Simulation summary

B2 AlNi, Cd_Ni, 1/16 substitution by optB86b-vdW => density of states within about 0.4 eV of the Fermi level 0.399 states/eV per atom
hexagonal Ni₃N, S_N, 16.7% S doping by BEEF-vdW => density of states within about 0.4 eV of the Fermi level 0.666 states/eV per atom
tetragonal Pd₉ZrHf₂ (space group P4/mmm, No. 123), Zr_Pd⁰ (site 3 of 4), simulation box of 24 atoms by HSE06 (remark: doubtful: the average over energy may be far from the value at the Fermi level itself, and can even change the other way) => density of states within about 0.4 eV of the Fermi level 0.301 states/eV per atom
orthorhombic Al₅Rh₆Ti (space group Cmmm, No. 65) by mBEEF => density of states within about 0.4 eV of the Fermi level 0.451 states/eV per atom
trigonal Sn₂TaS₂Se₄ (space group P3m1, No. 156), Se_S⁰ (next to 3 Sn), simulation box of 36 atoms by HISS => density of states within about 0.4 eV of the Fermi level 0.190 states/eV per atom
orthorhombic Cu₃Sr₅ (space group Fmmm, No. 69), V_Cu⁰ (9-fold site), simulation box of 32 atoms by PBEsol (remark: doubtful: it relaxed to a cell whose proportions differ from the given one's by over 8%) => density of states within about 0.4 eV of the Fermi level 0.738 states/eV per atom
monoclinic Sc₈C₅ (space group C2/m, No. 12), Hf_Sc (site 2 of 3), 1/16 substitution by MGGAC => density of states within about 0.4 eV of the Fermi level 0.485 states/eV per atom
MgSc3Ru2Ir2Zn4 (space group Cm) by SOGGA => density of states within about 0.4 eV of the Fermi level 0.481 states/eV per atom
α-MoGe₂ by r2SCAN => density of states within about 0.4 eV of the Fermi level 0.141 states/eV per atom
monoclinic CoCr₇Mo₂Sc₂ (space group P2₁, No. 4), intermediate pair by TM => density of states within about 0.4 eV of the Fermi level 1.033 states/eV per atom
tetragonal Ga₆Nd (space group P4/nbm, No. 125) by MGGAC => density of states within about 0.4 eV of the Fermi level 0.581 states/eV per atom, spin polarisation near the Fermi level 59.05 %, largest spin moment on one atom 3.155 μB
orthorhombic Sc₄Sb₃Te (space group Cmmm, No. 65) by SG4 => density of states within about 0.4 eV of the Fermi level 0.370 states/eV per atom